Computed values

## RhCoAl2 (space group P4/mmm), P4/mmm order with 67% unlike pairs
PET-OMat-S (machine-learned potential) results
volume per atom: 12.6 Å³ per atom

## xenon (space group Im-3m, no. 229)
LDA (VWN) results
computed band-gap energy: 5.81 eV
experimental value: Xe (fcc, Fm-3m): band gap 9.3 eV

## In2LiAsS2 (space group I-4m2, no. 119)
DFT-PBEsol results
elastic modulus C13: 34.09 GPa
elastic modulus C33: 45.19 GPa
elastic modulus C44: 25.47 GPa
Poisson's ratio from the Hill-averaged bulk and shear moduli: 0.302
longitudinal sound velocity vl (polycrystalline): 4.015 km s⁻¹
polycrystalline transverse sound velocity: 2.137 km s⁻¹

## Cu3Nb (space group Pm-3m, no. 221), cell parameters taken from NbRu3
PBEsol+SOC results
remark: doubtful
net magnetization: 0.39 μ_B/atom